Sc6N3S2O [C2/m] was studied in LDA (remark: doubtful: it includes the strain energy of another functional's geometry), where its Sc$_2$NO–Sc$_2$NS mixing energy (R$\bar{3}$m endmembers as reference) equals 78.42 meV per atom.